Compound, System, Method, Remark, Result
indium(III) nitride, "indium monovacancy (V_In), charge state -3, free-carrier scattering neglected, directionally averaged", PBEsol (partly with r2SCAN force constants) + T-matrix and Boltzmann transport, the same calculation in r2SCAN missed its lab check on dopants that give free carriers; the defect's scattering is probably a little low; the host's gap nearly or wholly closes in this functional; a lower structure may have been missed; this charge state may not be the stable one, lattice thermal conductivity at 300 K for a defect concentration of 1 × 10¹⁷ cm⁻³ 111 W/(m·K); lattice component of the thermal conductivity at 300 K with 1 × 10¹⁸ defects per cm³ 106 W/(m·K); lattice thermal conductivity at 300 K for a defect concentration of 1 × 10¹⁹ cm⁻³ 77.9 W/(m·K); lattice thermal conductivity (LTC) with 1 × 10^20 defects/cm^3 at T = 300 K 31.6 W/(m·K)
aqueous cleavage of the Ge-S bond of Ge(OH)3-SGeH3 (a cluster model of sulfur-passivated germanium) by HF with H3O⁺, "explicit solvation by 3 extra waters, 1 molar etchant in preassociated form, associative channel", r2SCAN-D4/SMD//B3LYP-D4, this method missed its lab check, "relative Gibbs energy of the pre-reactive complex (25 °C, separated reactants as zero) 13.6 kJ mol⁻¹; relative Gibbs energy of intermediate 1 (adduct, 25 °C, separated reactants = 0) 36.4 kJ mol⁻¹; Gibbs free energy of the second transition state (H transfer) relative to the separated reactants at 25 °C 56.6 kJ mol⁻¹; free energy of intermediate 2 (an adduct) with respect to the isolated reactants at 25 °C 49.0 kJ mol⁻¹; G(product complex) − G(separated reactants) at 25 °C 38.1 kJ mol⁻¹"